DFT results

With HSE06 on r²SCAN geometries, we obtain for an O atom (bonded to 1 In, 2 Ga and 1 Zn; 2.67 Å from the defect) at an O vacancy holding two H (charge 0; as two H on metals; the missing O was bonded to 2 In and 1 Ga; nearest metals In at 1.8 Å, Ga at 2.1 Å, In at 2.4 Å, Ga at 3.1 Å and Zn at 3.4 Å) in In-Ga-Zn oxide (amorphous, 3:1:2 metal atomic ratio) (remark: such values missed their lab check; a learned potential made the glass; includes a lasting rearrangement of the glass; the sign means little, as η is near 1) a quadrupole coupling C_Q of ¹⁷O of -2.50 MHz.

Calculations on the gas-phase reaction HfCp2(NEtMe)2 → HfCp2(NEtMe) + NEtMe with r²SCAN-D4//PBE0-D3(BJ) (remark: not checked against measurements) yield a bond dissociation enthalpy at 298 K of 288.4 kJ/mol.

Calculations on Sn replacing C in 4H-SiC (4H polytype, hexagonal C site, neutral charge state, defect concentration 1 × 10²⁰ cm⁻³, orientationally averaged) with r²SCAN + T-matrix and Boltzmann transport (remark: this method missed its lab check) yield a lattice thermal conductivity at 300 K (with only the defect's mass change) of 157 W/(m K) and a lattice thermal conductivity at 300 K (with only the defect's force-constant change) of 271 W/(m K).

Calculations on an O atom (neighbours Ga at 1.97 Å (which has 5 O), In at 2.10 Å (5 O), In at 2.29 Å (5 O), In at 2.33 Å (5 O)) in amorphous In-Ga oxide (In:Ga = 1:1) (defect-free, quenched sample 1, rearranged to a lower form, 1 eV broadening, energy scale calibrated to ZnO's measured peak) with r²SCAN with half a core hole (remark: such values missed their lab check; a learned potential made the glass) yield an onset of the O K-edge absorption (where the cross-section reaches 0.25 Mb) of 531.61 eV, a centroid of the O K-edge absorption (over 528 to 548 eV) of 538.61 eV, a peak energy of the O K-edge absorption (1st of 3 peaks) of 533.0 eV, a peak energy of the O K-edge absorption (2nd of 3 peaks) of 535.1 eV and a peak energy of the O K-edge absorption (3rd of 3 peaks) of 539.4 eV.

With PBEsol on HSE06 geometries, we obtain for the model's 2 Al atoms bonded to six O in the amorphous Al2O3 in a stack of Al$_2$O$_3$/cation-terminated In$_{0.5}$Ga$_{0.5}$As(001) (remark: atoms' shifts narrowly missed their lab check; one small model of the interface; the alloy is an ordered stand-in; the frozen core made Al's shifts 12% off in test molecules) a mean initial-state Al 2p binding-energy shift (relative to the mean line inside the amorphous Al2O3) of 0.17 eV, a lowest initial-state Al 2p binding-energy shift (relative to the mean line inside the amorphous Al2O3) of 0.14 eV and a highest initial-state Al 2p binding-energy shift (relative to the mean line inside the amorphous Al2O3) of 0.20 eV.

Calculations on Pd replacing Ga in wurtzite GaN (M$_{tot}$ = 2 μ_B at q = -1, M$_{tot}$ = 1 μ_B at q = -2) with r²SCAN (remark: one charge would lose its carrier to a band; this method missed its lab check) yield a transition level above valence band (-1/-2) of 2.53 eV and a transition level below conduction band (-1/-2) of -0.17 eV.

Calculations on the gas-phase dissociative electron attachment e⁻ + LaF → La + F⁻ with PBE0-D3(BJ)//ωB97X-D3(BJ) (remark: not checked against measurements; includes a large, rough spin-orbit shift; an atom's spin-orbit lowering may be too small) yield a thermochemical threshold energy at 0 K of 3.29 eV.

Calculations on gaseous CrOBr⁻ (quintet, anion of: bromooxochromium) with ωB97X-D3(BJ) yield a Cr-O distance of 1.652 Å, a Cr-Br distance of 2.462 Å and a Br-Cr-O angle of 141 degrees.